| Formula | Symmetry | Case | Functional | Remark | Result |
|---|---|---|---|---|---|
| α-quartz SiO$_{2}$ | - | C–Mg complex (CSi–MgSi), charge -1, spin 1/2, about C1 symmetry, nucleus: Mg with 4 O at 1.87 to 2.00 Å, part of the defect, 3.67 Å from the atom with the most spin | DD-PBE0 on HSE06 geometries | - | quadrupole coupling eQVzz/h of ²⁵Mg 12.7 MHz; net spin on the atom (in its Voronoi cell) 0.000 electrons |
| bare C54-TiSi2(001) | - | surface Ti atom (bonded to 8 Si, and to C of the adsorbate; 0.1 Å above the adsorbate-free surface's top heavy atom) beside intact adsorbed MgCp2, coverage 0.64 per nm² | PBEsol ΔSCF on r2SCAN+rVV10 geometries | its lab check passed, but had no case like this; the thin slab distorts; the surface is metastable, as it has a lower form; partly dissociated, with a bond stretched by over 18%; its calibration, in a metal, may not carry over | core-level Ti 2p3/2 binding energy (from the Fermi level, calibrated to one measured line) 454.03 eV |
| C | Fd$\bar{3}$m | under [111] uniaxial tensile stress | DFT-r2SCAN | - | strain energy (at 1% tensile strain) 2.1 meV/atom; strain energy (at 2.5% tensile strain) 12.6 meV/atom; strain energy (at 5% tensile strain) 47.8 meV/atom; strain energy (at 7.5% tensile strain) 100.9 meV/atom; strain energy (at 10% tensile strain) 166.9 meV/atom; strain energy (at 12.5% tensile strain) 240.2 meV/atom |
| Co(0001) with its terrace covered by 1.2 Br per nm² | - | etch step *Co + *Br → CoBr(g) (the Co is an adatom, and takes Br from the terrace), cell area 0.84 nm² | rev-vdW-DF2//r2SCAN+rVV10 | not checked against measurements; the open-shell product is less sure | overall barrier (largest rise from any state to a later one, desorption included) 4.01 eV |
| indium zinc oxide (amorphous, 1 In per 5 Zn) | - | Zn atom (neighbours O at 1.86, 1.91, 1.98 and 2.09 Å; H at 1.81 Å; nearest metal In at 2.90 Å; 1.81 Å from the defect) at interstitial H (charge 0; as H on metal; nearest metals Zn at 1.8 Å, In at 2.0 Å, Zn at 2.8 Å, Zn at 2.9 Å and Zn at 3.0 Å) | HSE06 on r2SCAN geometries | a learned potential made the glass; the structure isn't a minimum in HSE06; the isotropic part lacks core polarization; this form is never the stable one in HSE06 | isotropic ⁶⁷Zn hyperfine coupling -54.1 MHz; principal ⁶⁷Zn hyperfine value (smallest in size) -40.7 MHz; principal ⁶⁷Zn hyperfine value (middle in size) -54.9 MHz; principal ⁶⁷Zn hyperfine value (largest in size) -66.6 MHz |
| isolated neutral Xe–Bi atom pair | - | lowest-energy state found, with respect to the isolated atoms | scalar-relativistic PBE0 | not checked against measurements | interaction energy (0.4 Å apart) 9430.1 eV; interaction energy (0.45 Å apart) 6650.4 eV; interaction energy (0.5 Å apart) 4852.1 eV; interaction energy (0.6 Å apart) 2723.7 eV; interaction energy (0.7 Å apart) 1598.2 eV; interaction energy (0.8 Å apart) 989.1 eV |
| solid Al(thf)Cl3 | - | molecular crystal, space group P21, hypothetical packing copied from the Ga analogue | rev-vdW-DF2 | this method missed its lab check on differences between like compounds; probably too high, as the crystal has no thermal expansion or disorder | sublimation entropy at 298 K and 1 bar 202 J/(mol K) |
| Zr3Al | Pm-3m | stoichiometric crystal | RPBE + transition-state theory with r2SCAN vibrations | the same calculation in r2SCAN missed its lab check on diffusion in compounds; leaves out a mechanism that could be faster; a lower path may exist | Arrhenius activation energy at 300 °C of the net-transport (not tracer) diffusivity of Al 3.63 eV; log10 of the net-transport (not tracer) diffusivity of Al in cm²/s at 100 °C -48.1; log10 of the net-transport (not tracer) diffusivity of Al in cm²/s at 300 °C -31.0; log10 of the net-transport (not tracer) diffusivity of Al in cm²/s at 400 °C -26.3 |
| zinc blende AlN with Sc on 37.5% of the cation sites | - | stress-free, one quasi-random Al30Sc18N48 cell | DFT-r2SCAN | - | lattice constant a 4.558 Å |
| reaction IrCl(CO)3(g) + HCOOH(g) → Ir(s) + CO2(g) + 3 CO(g) + 1/2 H2(g) + HCl(g) | - | - | CCSD(T) with measured sublimation enthalpies | - | reaction enthalpy at 298 K 1.15 eV |
| substitutional Pt at a site 3.7 Å below the Rh(100) surface | - | - | rev-vdW-DF2 | - | height of Pt above the clean surface's top atoms -3.72 Å; displacement of Pt from the lattice site 0.01 Å; distance from Pt to the nearest Rh 2.71 Å; Bader charge of Pt -0.27 e; largest displacement of a host atom 0.03 Å |
| aqueous conversion of [Sc(H3SiO4)(H2O)5]²⁺ (octahedral, singlet, ligand bound by 1 O, protonated at O ×3) to [Sc(H3SiO4)(H2O)7]²⁺ (dodecahedral, singlet, ligand bound by 1 O, protonated at O ×3) | - | balanced by liquid water; ligand, in any protonation state: silicate | ωB97M-V/SMD//B3LYP-D4 with no outer waters | not checked against measurements | standard Gibbs energy change at 25 °C 30.1 kJ/mol |